Simulation summary

According to r2SCAN+rVV10//rev-vdW-DF2, the surface dissociation step H$_2$(ad) → 2 H(ad) on ruthenium(10$\bar{1}$5) (remark: the same calculation in rev-vdW-DF2 missed its lab check; it probably has a faster way to split) has an activation barrier from the adsorbed reactant of 0.07 eV and an energy of the transition state relative to the gas-phase reactant of -0.69 eV.